Calculated properties

With DFT (r2SCAN), we obtain for Ni$_9$SiSb$_2$ (#123) a bulk modulus of 201 GPa.
Calculations on Tl$_3$InF$_4$ (#31) with r2SCAN+rVV10 yield an energy of formation of -1.9 eV per atom.
Calculations on BaCaCuS$_3$ (#12) with DFT (r2SCAN) yield a mean Bader charge (Ba) of 1.50 e, a mean Bader charge (Ca) of 1.50 e, a mean Bader charge (Cu) of 0.57 e and a mean Bader charge (S) of -1.19 e.
With r2SCAN+rVV10, we obtain for SiAs (#166) a hole mass (in the ab plane) of 0.84 m_e and a hole mass (along c) of 0.14 m_e.
With DFT (r2SCAN), we obtain for SrSc$_2$Pd$_3$ (#123) an interband ε2 (0.5 eV) of 41, an interband ε2 (0.75 eV) of 24, an interband ε2 (1 eV) of 25, an interband ε2 (1.25 eV) of 21, an interband ε2 (1.5 eV) of 14 and an interband ε2 (2 eV) of 8.6.
With hybrid DFT (HSE06), we obtain for PmYbS$_3$ (#63) (remark: 4f moments left out) a sizes of the largest moments within atomic spheres (Yb) of 0.97 μB.
Calculations on Ba$_2$Sr$_3$Al$_5$Sn (#187) with DFT (r2SCAN) yield an interband ε2 (3 eV) of 13 and an interband ε2 (5 eV) of 4.8.
With DFT (r2SCAN), we obtain for MgPdAu (#63) (remark: metallic, and in good metals electrons carry most of the heat) a bulk over shear modulus of 2.84, a longitudinal sound speed of 3.98 km/s, a transverse sound speed of 1.95 km/s, a mean sound speed of 2.19 km/s, a Debye temperature of 256 K and a minimum lattice thermal conductivity of 0.68 W/(m K).
With DFT (r2SCAN), we obtain for Y$_4$MgAl$_{12}$ (#229) a volume of 20 Å³ per atom.
Calculations on Ca$_4$Al$_3$CrSiBO$_{14}$ (#1) with r2SCAN+U yield a Curie Weiss temperature of -0.92 K.
Calculations on Fe$_6$Ga$_2$Al (#12) with DFT (r2SCAN) yield a nearest neighbours (Fe–Fe) of 2.43 Å, a nearest neighbours (Fe–Ga) of 2.53 Å and a nearest neighbours (Fe–Al) of 2.56 Å.
Calculations on Mg4GaSn5 (P4/mmm) with DFT (r2SCAN) yield a states at Fermi level with spin-orbit coupling of 0.37 per eV per atom.